the reaction Ni(Me-amd)* + O* → Ni* + CH3NC(CH3)(O)NCH3* on Ni(111), Me-amd: N,N'-dimethylacetamidinate by rev-vdW-DF2 => Ni–N distance in the transition state, breaking bond 3.73 Å, r(C···O) of the newly forming bond in the transition structure 1.66 Å, ν_imag of the transition state (magnitude, slab frozen) 345 1/cm, net QTAIM charge on the adsorbate in the transition state -1.20 e, change in forward activation energy on including zero-point energy -0.06 eV
Ni–CH3N(CH2)CH2CH2N(CH3)CH3 bond cleavage, Ni(CH3N(CH2)CH2CH2N(CH3)CH3)* → Ni* + CH3N(CH2)CH2CH2N(CH3)CH3*, on Ni/Si-terminated NiSi (111) by rev-vdW-DF2 (remark: the surface itself rearranges) => Ni–N distance in the transition state, breaking bond 2.61 Å, ν_imag of the transition state (magnitude, slab frozen) 74 1/cm, net QTAIM charge on the adsorbate in the transition state -0.97 e, change in forward activation energy on including zero-point energy 0.00 eV